First-principles data

Compound	System	Theory	Remark	Result
CH2CO* → CH2C* + O* on Mo(111)	-	optB88-vdW//rev-vdW-DF2	not checked against measurements	reaction energy (each species adsorbed separately) -1.06 eV
the gas-phase dissociative electron attachment e⁻ + TaF2(NH2) → TaF(NH2)⁻ + F	-	ωB97M-V//ωB97X-D3(BJ)	not checked against measurements; a ground state's spin is unsure	thermochemical threshold energy at 0 K 5.82 eV
Rh2Si-terminated MnP-type RhSi(101) / 4 atomic planes of hcp Ru(0001) / Rh2Si-terminated MnP-type RhSi(101) junction	listed from the bottom up, matched at 3:12:3 surface cells, strained by up to 2.8%, close-packed rows parallel, the two leads twinned	LAK + Landauer transport	the same calculation in r2SCAN missed its lab check on sharp joins of pure metals; an idealized interface; may not be converged; sensitive to the cell, as the crystal has few channels	specific resistance 11.7 fΩ m²; mean electron reflection probability 68.8 %; Landauer conductance per area 0.05890 ×10¹⁵ S/m²
isolated system of one neutral beryllium atom and one neutral nitrogen atom	lowest-energy spin-unrestricted solution found	scalar-relativistic r2SCAN	-	net number of unpaired spins (0.6 Å apart) 1; net number of unpaired spins (0.7 Å apart) 1; net number of unpaired spins (0.8 Å apart) 1; net number of unpaired spins (0.9 Å apart) 1; net number of unpaired spins (1 Å apart) 1; net number of unpaired spins (1.1 Å apart) 1